Calculations on scheelite-type PbMoO$_4$ (at T = 300 K) with r2SCAN meta-GGA yield a κ$_L$ along a of 1.4 W m⁻¹ K⁻¹, a κ$_{ph}$ ∥ b of 1.4 W m⁻¹ K⁻¹ and a κ$_{ph}$ ∥ c of 1.2 W m⁻¹ K⁻¹. Experiment gives PbMoO4 (I41/a) a thermal conductivity of 1.5 W/(m K) (scheelite, single crystal, 298 K) and a thermal conductivity of 1.5 W/(m K) (along c).

With r2SCAN meta-GGA, we obtain for tetragonal Ba$_2$MgSi$_2$O$_7$ in P$\bar{4}$2$_1$m (at T = 600 K) a lattice component of thermal conductivity (κ$_l$) of 2.1 W m⁻¹ K⁻¹, an isotopically pure lattice thermal conductivity of 2.1 W m⁻¹ K⁻¹, a phonon thermal conductivity for a grain size of 100 nm of 1.7 W m⁻¹ K⁻¹, a lattice thermal diffusivity α$_L$ of 0.87 mm²/s, an isochoric volumetric heat capacity of 2.43 MJ/(m³ K) and a C$_v$-weighted anharmonic phonon linewidth as % of frequency of 4.2.

Calculations on rhombohedral RbNdO$_2$ in R$\bar{3}$m (at T = 300 K) with r2SCAN meta-GGA yield a κ$_L$ along a of 6.9 W m⁻¹ K⁻¹, a κ$_{ph}$ ∥ b of 6.9 W m⁻¹ K⁻¹ and a κ$_{ph}$ ∥ c of 3.0 W m⁻¹ K⁻¹.

With r2SCAN+rVV10, we obtain for Sr2CaSe3 in Immm (at 600 K) a κ$_L$ along a of 4.3 W m⁻¹ K⁻¹, a κ$_{ph}$ ∥ b of 4.5 W m⁻¹ K⁻¹ and a κ$_{ph}$ ∥ c of 4.0 W m⁻¹ K⁻¹.

With r2SCAN meta-GGA, we obtain for orthorhombic InSe$_2$O$_5$F in C222$_1$ (at T = 300 K) a lattice component of thermal conductivity (κ$_l$) of 1.5 W m⁻¹ K⁻¹, an isotopically pure lattice thermal conductivity of 1.5 W m⁻¹ K⁻¹, a phonon thermal conductivity for a grain size of 100 nm of 1.2 W m⁻¹ K⁻¹, a lattice thermal diffusivity α$_L$ of 0.68 mm²/s, an isochoric volumetric heat capacity of 2.18 MJ/(m³ K) and a C$_v$-weighted anharmonic phonon linewidth as % of frequency of 4.0.

Calculations on tetragonal Pd$_{21}$Ge$_8$ in I4$_1$/a (at T = 300 K) with r2SCAN meta-GGA (remark: metallic, and in good metals electrons carry most of the heat; the lattice part leaves out scattering by electrons, so may be too high) yield a lattice component of thermal conductivity (κ$_l$) of 0.84 W m⁻¹ K⁻¹, an isotopically pure lattice thermal conductivity of 0.84 W m⁻¹ K⁻¹, a phonon thermal conductivity for a grain size of 100 nm of 0.80 W m⁻¹ K⁻¹, a lattice thermal diffusivity α$_L$ of 0.32 mm²/s, an isochoric volumetric heat capacity of 2.65 MJ/(m³ K) and a C$_v$-weighted anharmonic phonon linewidth as % of frequency of 5.7.

Calculations on orthorhombic Ba$_2$FeInO$_5$ in Imma (at T = 300 K) with r2SCAN+U yield a κ$_L$ along a of 3.3 W m⁻¹ K⁻¹, a κ$_{ph}$ ∥ b of 1.8 W m⁻¹ K⁻¹ and a κ$_{ph}$ ∥ c of 2.5 W m⁻¹ K⁻¹.

With r2SCAN meta-GGA, we obtain for rhombohedral Lu$_2$S$_3$ in R$\bar{3}$c (at T = 300 K) a κ$_L$ along a of 6.0 W m⁻¹ K⁻¹, a κ$_{ph}$ ∥ b of 6.0 W m⁻¹ K⁻¹ and a κ$_{ph}$ ∥ c of 7.7 W m⁻¹ K⁻¹.

Calculations on tetragonal MgGa$_2$Te$_4$ in P$\bar{4}$2m (at T = 300 K) with r2SCAN+rVV10 yield a lattice component of thermal conductivity (κ$_l$) of 5.7 W m⁻¹ K⁻¹, an isotopically pure lattice thermal conductivity of 5.9 W m⁻¹ K⁻¹, a phonon thermal conductivity for a grain size of 100 nm of 3.4 W m⁻¹ K⁻¹, a lattice thermal diffusivity α$_L$ of 4.6 mm²/s, an isochoric volumetric heat capacity of 1.24 MJ/(m³ K) and a C$_v$-weighted anharmonic phonon linewidth as % of frequency of 0.80.

Calculations on X2-Sc2SiO5 in C2/c (at 600 K) with r2SCAN meta-GGA yield a κ$_L$ along a of 2.7 W m⁻¹ K⁻¹, a κ$_{ph}$ ∥ b of 2.3 W m⁻¹ K⁻¹ and a κ$_{ph}$ ∥ c of 2.4 W m⁻¹ K⁻¹.

With r2SCAN+rVV10, we obtain for monoclinic Ca$_5$MgTe$_6$ in C2/m (at T = 300 K) a lattice component of thermal conductivity (κ$_l$) of 4.7 W m⁻¹ K⁻¹, an isotopically pure lattice thermal conductivity of 4.7 W m⁻¹ K⁻¹, a phonon thermal conductivity for a grain size of 100 nm of 2.6 W m⁻¹ K⁻¹, a lattice thermal diffusivity α$_L$ of 3.6 mm²/s, an isochoric volumetric heat capacity of 1.29 MJ/(m³ K) and a C$_v$-weighted anharmonic phonon linewidth as % of frequency of 3.7.

Calculations on tetragonal LiZnPSe$_4$ in I$\bar{4}$ (at T = 600 K) with r2SCAN+rVV10 yield a lattice component of thermal conductivity (κ$_l$) of 1.2 W m⁻¹ K⁻¹, an isotopically pure lattice thermal conductivity of 1.2 W m⁻¹ K⁻¹, a phonon thermal conductivity for a grain size of 100 nm of 0.96 W m⁻¹ K⁻¹, a lattice thermal diffusivity α$_L$ of 0.73 mm²/s, an isochoric volumetric heat capacity of 1.66 MJ/(m³ K) and a C$_v$-weighted anharmonic phonon linewidth as % of frequency of 6.6.